{"formula": "B1 silicon carbide", "xc": "DFT-r2SCAN", "average DOS within approximately ±0.2 eV of the Fermi level [states/eV per atom]": 0.099, "Hill shear modulus [GPa]": 246.0, "Hill Young's modulus EH [GPa]": 562.6, "elastic modulus C11 [GPa]": 433.8, "elastic modulus C12 [GPa]": 177.5, "elastic modulus C44 [GPa]": 380.1, "measured": "SiC (phase not stated): Young's modulus 440 GPa (ceramic, highly dense); SiC (α, P63mc): shear modulus 179 GPa"}
{"formula": "trigonal CoAuCu2Sn4", "sg": "P3m1", "xc": "WC", "average DOS within approximately ±0.2 eV of the Fermi level [states/eV per atom]": 0.442}
{"formula": "orthorhombic Si2CGe", "sg": "Pmn2_1", "case": "+1.5% (001) biaxial strain", "xc": "DFT-r2SCAN", "average DOS within approximately ±0.2 eV of the Fermi level [states/eV per atom]": 0.167}
{"formula": "hexagonal Au2AgIn", "sg": "P-6m2", "xc": "DFT-PBE", "average DOS within approximately ±0.2 eV of the Fermi level [states/eV per atom]": 0.255, "mean Fermi speed [10⁵ m/s]": 10.26}
{"formula": "cubic Cu2AuAl", "sg": "Fm-3m", "case": "under an applied pressure of 2.5 GPa", "xc": "DFT-PBE", "average DOS within approximately ±0.2 eV of the Fermi level [states/eV per atom]": 0.264, "mean Fermi speed [10⁵ m/s]": 12.35}
{"formula": "orthorhombic SrGa2In2", "sg": "Imm2", "case": "biaxially strained by -2.4% in the (010) plane, cell otherwise fixed", "xc": "PBE+D3(BJ)", "average DOS within approximately ±0.2 eV of the Fermi level [states/eV per atom]": 0.296}
{"formula": "AlVC2", "sg": "P3m1", "xc": "rSCAN", "average DOS within approximately ±0.2 eV of the Fermi level [states/eV per atom]": 0.227}
{"formula": "AuGaTe2", "sg": "P3m1", "case": "+1% biaxial strain in the (0001) plane", "xc": "optB88-vdW", "average DOS within approximately ±0.2 eV of the Fermi level [states/eV per atom]": 0.327, "E_strain [meV/atom]": 1.649, "mean in-plane stress σ∥ (positive = tensile) [GPa]": 0.835}
{"formula": "rhombohedral Rh3Pb2Se2", "sg": "R-3m", "xc": "WC", "average DOS within approximately ±0.2 eV of the Fermi level [states/eV per atom]": 0.467}
{"formula": "ZrCd2", "sg": "I4/mmm", "case": "on the lattice of ZrAg2", "xc": "SCAN", "average DOS within approximately ±0.2 eV of the Fermi level [states/eV per atom]": 1.104, "mean Fermi speed [10⁵ m/s]": 3.138}
{"formula": "Ni", "sg": "Fm-3m", "xc": "WC+SOC", "average DOS within approximately ±0.2 eV of the Fermi level [states/eV per atom]": 1.708, "mean Fermi speed [10⁵ m/s]": 2.769, "largest single-site spin moment (m_max) [μ_B]": 0.663, "measured": "ordered moment 0.6 μB (fcc, for Ni, 0 K, neutron diffraction)"}
{"formula": "TiPBr", "case": "sheet", "xc": "optB88-vdW", "remark": "doubtful", "average DOS within approximately ±0.2 eV of the Fermi level [states/eV per atom]": 0.170}
{"formula": "NbMoTe4", "case": "sheet", "xc": "DFT-PBEsol", "average DOS within approximately ±0.2 eV of the Fermi level [states/eV per atom]": 0.744, "average two-dimensional elastic modulus E2D [N/m]": 41.82}
{"formula": "rhombohedral Hf2GeSn", "sg": "R3m", "xc": "MS2", "average DOS within approximately ±0.2 eV of the Fermi level [states/eV per atom]": 0.600, "mean Fermi speed [10⁵ m/s]": 2.752}
{"formula": "TiCoNi2Al2", "sg": "P3m1", "case": "+2% biaxial strain in the (0001) plane", "xc": "WC", "average DOS within approximately ±0.2 eV of the Fermi level [states/eV per atom]": 0.813, "E_strain [meV/atom]": 10.95, "mean in-plane stress σ∥ (positive = tensile) [GPa]": 7.241}
{"formula": "rhombohedral Co3PdSi4", "sg": "R3", "case": "under an applied pressure of 4 GPa", "xc": "DFT-PBE", "average DOS within approximately ±0.2 eV of the Fermi level [states/eV per atom]": 0.417}
{"formula": "monoclinic PtPd5Ge2Si", "sg": "Pm", "case": "uniaxially strained by +2% along [100]", "xc": "RPBE", "average DOS within approximately ±0.2 eV of the Fermi level [states/eV per atom]": 0.222}
{"formula": "hexagonal GdCo5", "sg": "P6/mmm", "case": "uniaxially strained by -3% along [0001]", "xc": "DFT-PBE", "average DOS within approximately ±0.2 eV of the Fermi level [states/eV per atom]": 1.696, "spin polarisation of the electronic states near the Fermi level [%]": -78.21, "largest single-site spin moment (m_max) [μ_B]": 6.636, "E_strain [meV/atom]": 6.773, "tension-positive uniaxial stress [GPa]": -4.797}
{"formula": "tetragonal BaPd2P2", "sg": "P4/mmm", "xc": "DFT (LDA)", "remark": "doubtful", "average DOS within approximately ±0.2 eV of the Fermi level [states/eV per atom]": 0.335}
{"formula": "trigonal In2CuSn", "sg": "P3m1", "xc": "DFT-PBE", "average DOS within approximately ±0.2 eV of the Fermi level [states/eV per atom]": 0.458, "mean Fermi speed [10⁵ m/s]": 9.515}
{"formula": "orthorhombic Ni2GaBi", "sg": "Pmc2_1", "xc": "DFT-PBEsol", "average DOS within approximately ±0.2 eV of the Fermi level [states/eV per atom]": 0.344}
{"formula": "orthorhombic TiVO4", "sg": "Cmmm", "xc": "DFT-PBE", "average DOS within approximately ±0.2 eV of the Fermi level [states/eV per atom]": 0.465, "spin polarisation of the electronic states near the Fermi level [%]": 99.73, "largest single-site spin moment (m_max) [μ_B]": 0.913}
{"formula": "cubic NiSi (nickel monosilicide)", "sg": "F-43m", "xc": "DFT-PBEsol", "average DOS within approximately ±0.2 eV of the Fermi level [states/eV per atom]": 0.473, "mean Fermi speed [10⁵ m/s]": 8.577, "ΔE relative to P213 [meV/atom]": 758.0}
{"formula": "hexagonal CdHg", "sg": "P-6m2", "xc": "DFT-PBE", "average DOS within approximately ±0.2 eV of the Fermi level [states/eV per atom]": 0.313, "mean Fermi speed [10⁵ m/s]": 12.13}